Simulation summary

When MoReS4 (P-3m1) (at 4 GPa) is calculated with PBE+D3(BJ), the relative volume variation is -5.710 %.